{"formula": "RbCdSb", "sg": "P4/nmm", "xc": "HSE06 hybrid DFT", "computed VBM–CBM gap [eV]": 0.14}
{"formula": "CsF6IrLi", "sg": "P312", "xc": "HSE06 hybrid DFT", "largest magnitude of the magnetisation integrated over one Ir-centred atomic sphere [μ_B]": 0.54}